When CO₂(ads) → CO(ads) + O(ads) on Al-terminated Al₃Ta(110) is calculated with harmonic transition-state theory on optB88-vdW//rev-vdW-DF2 (remark: the same calculation in rev-vdW-DF2 missed its lab check on barriers; the saddle has no imaginary mode on a rigid slab), the log10 of the forward rate constant in s⁻¹ (200 °C) is 11.4, the log10 of the forward rate constant in s⁻¹ (300 °C) is 11.7, the log10 of the forward rate constant in s⁻¹ (400 °C) is 11.8 and the log10 of the reaction probability per collision from the gas (300 °C) is 0.0.
When Mo(NH₂)F₄* decomposition to Mo(NH)F₄* + H* over Mo/N-terminated β-Mo₂N(001) is calculated with harmonic transition-state theory on rev-vdW-DF2 (remark: this method missed its lab check on barriers), the log10 of the forward rate constant in s⁻¹ (200 °C) is 1.8, the log10 of the forward rate constant in s⁻¹ (300 °C) is 3.8, the log10 of the forward rate constant in s⁻¹ (400 °C) is 5.2 and the log10 of the backward rate constant in s⁻¹ (300 °C, per site at unit coverages) is 1.6.
We ran harmonic transition-state theory on r²SCAN+rVV10//rev-vdW-DF2 on the reaction CH2CHCCH* → CHCHCCH* + H* on Ru(10-15) (remark: the same calculation in rev-vdW-DF2 missed its lab check on barriers) and found that its log10 of the forward rate constant in s⁻¹ (200 °C) is 9.0, its log10 of the forward rate constant in s⁻¹ (300 °C) is 9.7, its log10 of the forward rate constant in s⁻¹ (400 °C) is 10.2, its log10 of the backward rate constant in s⁻¹ (300 °C, per site at unit coverages) is 6.0 and its log10 of the reaction probability per collision from the gas (300 °C) is 0.0.
When Ti(C₂H₄)F₃ dissociation into TiF₃ and C₂H₄ on the Al-terminated (110) surface of γ-TiAl is calculated with harmonic transition-state theory on r²SCAN+rVV10//rev-vdW-DF2 (remark: the same calculation in rev-vdW-DF2 missed its lab check on barriers; the slab's lower magnetic state isn't used), the log10 of the forward rate constant in s⁻¹ (200 °C) is 3.2, the log10 of the forward rate constant in s⁻¹ (300 °C) is 4.9 and the log10 of the forward rate constant in s⁻¹ (400 °C) is 6.1.
When the reaction Si2* → 2 Si* on Si-terminated NbSi2(10-12) is calculated with harmonic transition-state theory on optB88-vdW//rev-vdW-DF2 (remark: the same calculation in rev-vdW-DF2 missed its lab check on barriers; the saddle has no imaginary mode on a rigid slab), the log10 of the forward rate constant in s⁻¹ (200 °C) is 6.6, the log10 of the forward rate constant in s⁻¹ (300 °C) is 7.7, the log10 of the forward rate constant in s⁻¹ (400 °C) is 8.5 and the log10 of the backward rate constant in s⁻¹ (300 °C, per site at unit coverages) is 10.5.
When the loss of one O atom from adsorbed CCHCHCO to the Rh(111) surface, leaving CCHCHC* and O* is calculated with harmonic transition-state theory on rev-vdW-DF2 (remark: this method missed its lab check on barriers), the log10 of the forward rate constant in s⁻¹ (200 °C) is -4.5, the log10 of the forward rate constant in s⁻¹ (300 °C) is -1.4, the log10 of the forward rate constant in s⁻¹ (400 °C) is 0.9 and the log10 of the backward rate constant in s⁻¹ (300 °C, per site at unit coverages) is -1.5.
We ran harmonic transition-state theory on rev-vdW-DF2 on the dissociation of Si(CH₃)₂(OC(CH₃)(CHC(CH₃)(O)))* into acac* and Si(CH₃)₂* on the Ni(111) surface (acac: acetylacetonate) (remark: this method missed its lab check on barriers) and found that its log10 of the forward rate constant in s⁻¹ (200 °C) is 7.3, its log10 of the forward rate constant in s⁻¹ (300 °C) is 8.4, its log10 of the forward rate constant in s⁻¹ (400 °C) is 9.1 and its log10 of the backward rate constant in s⁻¹ (300 °C, per site at unit coverages) is 10.3.
When the reaction Ta(NH2)Br* → TaBr* + NH2* on N-terminated ε-TaN(10-11) is calculated with harmonic transition-state theory on optB88-vdW//rev-vdW-DF2 (remark: the same calculation in rev-vdW-DF2 missed its lab check on barriers), the log10 of the forward rate constant in s⁻¹ (200 °C) is 5.9, the log10 of the forward rate constant in s⁻¹ (300 °C) is 7.2, the log10 of the forward rate constant in s⁻¹ (400 °C) is 8.0 and the log10 of the backward rate constant in s⁻¹ (300 °C, per site at unit coverages) is 6.4.